r2SCAN+U gives Ru2FeRbO8 [C2/m] an electron density of states mass of 4.4 m_e, an effective density of conduction states at 300 K of 2.3e+20 per cm³, a distance to the next conduction band of its spin of 0.13 eV, a hole mass of 1.8 m_e, a hole density of states mass of 2.2 m_e and an effective density of valence states at 300 K of 7.9e+19 per cm³.

DFT (r2SCAN) predicts that Hg2SrO2Cl2 [P21/c] has an electron density of states mass of 0.46 m_e, an effective density of conduction states at 300 K of 7.8e+18 per cm³, a distance to the next conduction band of 1.46 eV, a hole mass of 5.0 m_e, a hole density of states mass of 7.3 m_e and an effective density of valence states at 300 K of 5e+20 per cm³.

r2SCAN+rVV10 predicts that C14H26CdN2O14S2 [P-1] has an electron density of states mass of 5.2 m_e, an effective density of conduction states at 300 K of 3e+20 per cm³, a distance to the next conduction band of 1.14 eV, a hole mass of 3.0 m_e, a hole density of states mass of 7.0 m_e and an effective density of valence states at 300 K of 4.6e+20 per cm³.

DFT (r2SCAN) gives RbCm(SO4)2 [P2/c] an electron density of states mass of 39 m_e, an effective density of conduction states at 300 K of 6.2e+21 per cm³, a distance to the next conduction band of its spin of 0.02 eV, a hole mass of 34 m_e, a hole density of states mass of 21 m_e and an effective density of valence states at 300 K of 2.5e+21 per cm³.

r2SCAN+U gives ZnNiO5As [Pnma] an electron density of states mass of 0.78 m_e, an effective density of conduction states at 300 K of 1.7e+19 per cm³, a distance to the next conduction band of its spin of 0.00 eV, a distance to the conduction bottom of the other spin of 1.98 eV, a hole mass of 1.5 m_e and a hole density of states mass of 0.89 m_e.

r2SCAN+rVV10 gives Ca2Ba2SbAsO [I4mm] an electron density of states mass of 0.30 m_e, an effective density of conduction states at 300 K of 4.1e+18 per cm³, a distance to the next conduction band of 1.03 eV, a hole mass of 0.30 m_e, a hole density of states mass of 0.79 m_e and an effective density of valence states at 300 K of 1.8e+19 per cm³.

r2SCAN+rVV10 predicts that BiPbSr2P [P21/m] has an electron density of states mass of 0.38 m_e, an effective density of conduction states at 300 K of 6e+18 per cm³, a distance to the next conduction band of 0.66 eV, a hole mass of 0.31 m_e, a hole density of states mass of 0.68 m_e and an effective density of valence states at 300 K of 1.4e+19 per cm³.

r2SCAN+U predicts that Na3CrCl6 [P-31c] has an electron density of states mass of 7.4 m_e, an effective density of conduction states at 300 K of 5.1e+20 per cm³, a distance to the next conduction band of its spin of 0.00 eV, a distance to the conduction bottom of the other spin of 1.37 eV, a hole mass of 12 m_e and a hole density of states mass of 13 m_e.

DFT (r2SCAN) gives Sr2GdTaO6 [P21/c] an electron density of states mass of 0.49 m_e, an effective density of conduction states at 300 K of 8.6e+18 per cm³, a distance to the next conduction band of its spin of 0.08 eV, a distance to the conduction bottom of the other spin of 0.22 eV, a hole mass of 3.2 m_e and a hole density of states mass of 3.0 m_e.

r2SCAN+rVV10 gives Rb3Br2Cl [Immm] an electron density of states mass of 0.39 m_e, an effective density of conduction states at 300 K of 6.2e+18 per cm³, a distance to the next conduction band of 1.82 eV, a hole mass of 3.6 m_e, a hole density of states mass of 5.9 m_e and an effective density of valence states at 300 K of 3.6e+20 per cm³.

DFT (r2SCAN) predicts that Cr5InSe8 [Cm] has an electron density of states mass of 1.5 m_e, an effective density of conduction states at 300 K of 4.5e+19 per cm³, a distance to the next conduction band of its spin of 0.04 eV, a distance to the conduction bottom of the other spin of 0.69 eV, a hole mass of 1.5 m_e and a hole density of states mass of 2.0 m_e.

r2SCAN+U gives Ti2Cr2O7 [C2/m] an electron density of states mass of 2.6 m_e, an effective density of conduction states at 300 K of 1e+20 per cm³, a distance to the next conduction band of its spin of 0.35 eV, a hole mass of 3.1 m_e, a hole density of states mass of 3.9 m_e and an effective density of valence states at 300 K of 1.9e+20 per cm³.